DFT results

Within rigid-ion Morse (force field), BaSn2O5 in C2/m (remark: without LO-TO splitting) is found to have a highest optical phonon frequency at Γ of 801 cm⁻¹. Within HSE06, tetragonal CaTiO3 in I4/mcm (-1.5% uniaxial strain along [110]) (remark: without LO-TO splitting) is found to have a highest optical phonon frequency at Γ of 870 cm⁻¹. Within PBEsol, Na$_{2}$SnMoN$_{4}$ in #82 (remark: without LO-TO splitting) is found to have a highest optical phonon frequency at Γ of 906 cm⁻¹. CSi$_{7}$ in #115 was studied in r2SCAN (remark: without LO-TO splitting), where its highest optical phonon frequency at Γ equals 590 cm⁻¹. Within rVV10, VSnSe$_{2}$Te$_{2}$ in #10 (remark: not the ground state; without LO-TO splitting) is found to have a highest optical phonon frequency at Γ of 245 cm⁻¹. Within rVV10, K$_{2}$Sc$_{2}$Bi$_{2}$S in #139 (remark: without LO-TO splitting) is found to have a highest optical phonon frequency at Γ of 389 cm⁻¹. Within SevenNet-0 (machine-learned potential), K$_{3}$Tl$_{2}$AuO$_{2}$Te in #115 (remark: without LO-TO splitting) is found to have a highest optical phonon frequency at Γ of 576 cm⁻¹. NaCuBrI in #156 (constrained to the AgCuBrI lattice) was studied in PET-OMat-S (machine-learned potential) (remark: without LO-TO splitting), where its highest optical phonon frequency at Γ equals 204 cm⁻¹. Within PET-MAD-S 1.6 (machine-learned potential), BaSrPb2Te4 in P2/m (remark: without LO-TO splitting) is found to have a highest optical phonon frequency at Γ of 121 cm⁻¹. Within MACE-MPA-0 (machine-learned potential), Ba$_{3}$Pb$_{4}$ in #71 (remark: without LO-TO splitting) is found to have a highest optical phonon frequency at Γ of 109 cm⁻¹. C$_{4}$H$_{3}$BrN$_{2}$ in #14 (external pressure of 1 GPa) was studied in HSE06+D3(BJ) (remark: without LO-TO splitting), where its highest optical phonon frequency at Γ equals 3206 cm⁻¹. Within PET-MAD-S 1.6 (machine-learned potential), PbSr$_{2}$RhO$_{5}$ in #71 (remark: without LO-TO splitting) is found to have a highest optical phonon frequency at Γ of 658 cm⁻¹. Within PET-MAD-S 1.6 (machine-learned potential), Nb2Au4Cd3 in P-3m1 (remark: without LO-TO splitting) is found to have a highest optical phonon frequency at Γ of 154 cm⁻¹. Within PBEsol, Sr2Ti2Sb2OF2 in I4/mmm (remark: without LO-TO splitting) is found to have a highest optical phonon frequency at Γ of 503 cm⁻¹. ordered HfSe$_{0.75}$S$_{0.25}$ in #5 was studied in PET-OMat-S (machine-learned potential) (remark: without LO-TO splitting), where its highest optical phonon frequency at Γ equals 300 cm⁻¹. Within MACE-MPA-0 (machine-learned potential), CaS2 in C2/c (remark: without LO-TO splitting) is found to have a highest optical phonon frequency at Γ of 383 cm⁻¹.